{"compound": "P63/mmc Ti2AlN (0001) on a Fm-3m MgO (100) substrate", "method": "r2SCAN+rVV10 with HSE06 band edges", "remark": "this method failed a lab check: a barrier's change between two metals on one substrate", "electron barrier [eV]": 2.52, "hole barrier [eV]": 4.17}
{"compound": "Fd-3m LuRh2(100) on Fm-3m LiCl(100)", "method": "r2SCAN+rVV10 with HSE06 band edges", "remark": "this method failed a lab check: a barrier's change between two metals on one substrate", "electron barrier [eV]": 2.88, "hole barrier [eV]": 5.01}
{"compound": "(113) V5B6 surface", "space_group": "Pmma", "method": "r2SCAN", "surface energy [J/m2]": 3.20}
{"compound": "P42/nmc HfO2 (001)/Pnma SrHfO3 (101) junction", "method": "r2SCAN+rVV10", "work of separation [J/m²]": 1.75, "shortest distance across [Å]": 1.96, "interface dipole [eV]": 0.888}
{"compound": "GaN/AlGaN (Al fraction 0.25) heterostructure, (10−10) orientation, at the in-plane lattice constant of GaN", "method": "HSE06 + SOC", "remark": "this method failed a lab check: barrier for holes", "hole barrier from the first layer into the second [eV]": 0.155}
{"compound": "Sn3PbO8", "space_group": "P2/m", "system": "face: (1 0 0)", "method": "r2SCAN", "mean surface energy of the equilibrium shape [J/m²]": 1.35, "share of the equilibrium shape on its main form of face [%]": 16, "flatness of the equilibrium shape": 1.08, "elongation of the equilibrium shape": 1.25, "sphericity of the equilibrium shape": 0.94, "formation energy of a 5 nm particle [eV per atom]": -1.496}
{"compound": "Pnma LaCrO3 (100)/Pnma LaRhO3 (100) heterointerface", "method": "r2SCAN+rVV10 with HSE06 band edges", "valence offset (film less substrate) [eV]": -0.486, "conduction offset (film less substrate) [eV]": 1.77}
{"compound": "P-3m1 SnS2(0001) on F-43m BeSe(111)A", "method": "r2SCAN+rVV10", "work of separation [J/m²]": 0.421, "shortest distance across [Å]": 2.28, "interface dipole [eV]": -0.0911}
{"compound": "Fm-3m SrO(100) on R-3m B(10-11)", "method": "r2SCAN+rVV10 with HSE06 band edges", "valence offset (film less substrate) [eV]": -4.11, "conduction offset (film less substrate) [eV]": -1.39}
{"compound": "Fm-3m MgO (100)/P-4m2 InGaAs2 (100) [zincblende (110)] junction, coincidence cell 2", "method": "r2SCAN+rVV10", "work of separation [J/m²]": 0.374, "shortest distance across [Å]": 2.37, "interface dipole [eV]": -0.843}
{"compound": "Fm-3m KCl (100)/R3m GeTe (11-20) heterointerface, coincidence cell 2", "method": "r2SCAN+rVV10 with HSE06 band edges", "valence offset (film less substrate) [eV]": -2.71, "conduction offset (film less substrate) [eV]": 3.18}
{"compound": "Pm-3m NbIr3 (110)/I-42d CuAlS2 (101) junction", "method": "r2SCAN+rVV10", "remark": "this method failed a lab check: work of separation", "work of separation [J/m²]": 2.27}
{"compound": "I4/mmm Pt2Si(112) on R-3m KNdS2(10-14)", "method": "r2SCAN+rVV10", "shortest distance across [Å]": 2.45, "interface dipole [eV]": 2.10}
{"compound": "Sn2CuZr6", "space_group": "I4/mcm", "method": "r2SCAN+rVV10", "shear modulus [GPa]": 50, "Young's modulus [GPa]": 132}
{"compound": "Ga3AgLu2", "space_group": "P3m1", "method": "r2SCAN", "formation energy [eV/atom]": -0.57}
{"compound": "P63/mmc Sr (10-11)/Fm-3m ZrN (100) junction", "method": "r2SCAN+rVV10", "work of separation [J/m²]": 0.862, "shortest distance across [Å]": 2.69, "contact potential [eV]": 0.394}